{"compound": "monoclinic Hf1 N6 Zr5", "space_group": "C2/m", "method": "DFT (r2SCAN)", "daylight through a 10 nm film [%]": 65, "width of hyperbolic range [eV]": 0.00, "mean interband ε2 from 800 to 2500 nm": 7.4}
{"compound": "hexagonal Al3 C6 Hf4", "space_group": "P6_3/mmc", "method": "DFT (r2SCAN)", "daylight through a 10 nm film [%]": 47, "width of hyperbolic range [eV]": 0.63, "mean interband ε2 from 800 to 2500 nm": 7.8}
{"compound": "CaSc2S3", "space_group": "P-3m1", "method": "DFT (r2SCAN)", "daylight through a 10 nm film [%]": 80, "width of hyperbolic range [eV]": 0.69, "mean interband ε2 from 800 to 2500 nm": 14}
{"compound": "Sr2AgO2F2", "space_group": "I4/mmm", "method": "DFT (r2SCAN)", "daylight through a 10 nm film [%]": 97, "width of hyperbolic range [eV]": 1.78, "mean interband ε2 from 800 to 2500 nm": 0.02}
{"compound": "Zr5O2N5", "space_group": "C2/m", "method": "DFT (r2SCAN)", "daylight through a 10 nm film [%]": 71, "width of hyperbolic range [eV]": 0.84, "mean interband ε2 from 800 to 2500 nm": 2.3}
{"compound": "tetragonal Ca3 Sc1 Se4", "space_group": "P4/mmm", "method": "DFT (r2SCAN)", "daylight through a 10 nm film [%]": 94, "width of hyperbolic range [eV]": 0.39, "mean interband ε2 from 800 to 2500 nm": 3.3}
{"compound": "orthorhombic Al1 Ga1 O1 Y4", "space_group": "Cmcm", "method": "DFT (r2SCAN)", "daylight through a 10 nm film [%]": 35, "width of hyperbolic range [eV]": 0.00, "mean interband ε2 from 800 to 2500 nm": 32}
{"compound": "rhombohedral Ag1 Sr1 Zn2", "space_group": "R3m", "method": "DFT (r2SCAN)", "daylight through a 10 nm film [%]": 48, "width of hyperbolic range [eV]": 0.00, "mean interband ε2 from 800 to 2500 nm": 16}
{"compound": "CaIrPN", "space_group": "P4/nmm", "method": "DFT (r2SCAN)", "daylight through a 10 nm film [%]": 62, "width of hyperbolic range [eV]": 0.25, "mean interband ε2 from 800 to 2500 nm": 0.88}
{"compound": "orthorhombic Ba2 Cu1 S3", "space_group": "Immm", "method": "r²SCAN+rVV10", "daylight through a 10 nm film [%]": 75, "width of hyperbolic range [eV]": 1.24, "mean interband ε2 from 800 to 2500 nm": 0.19}
{"compound": "tetragonal C16H4AgCl4N8", "space_group": "I4_1/a", "method": "r²SCAN+rVV10", "daylight through a 10 nm film [%]": 74, "width of hyperbolic range [eV]": 0.17, "mean interband ε2 from 800 to 2500 nm": 2.8}
{"compound": "monoclinic F6 H1 Hg2", "space_group": "C2/m", "method": "DFT (r2SCAN)", "daylight through a 10 nm film [%]": 94, "width of hyperbolic range [eV]": 1.97, "mean interband ε2 from 800 to 2500 nm": 0.59}